Computed values

## bare Mo(110), H2 adsorbed, 1.12 nm² cell
transition-state theory on optB88-vdW//r2SCAN+rVV10 results
remark: not checked against measurements
kB T² d ln k_des/dT for molecular desorption at 250 °C: 0.30 eV
log10[k_des,mol (s⁻¹)] at 150 °C: 10.9
log10[k_des,mol (s⁻¹)] at 250 °C: 11.6
log10[k_des,mol (s⁻¹)] at 350 °C: 12.1
log10[k_des,mol (s⁻¹)] at 450 °C: 12.4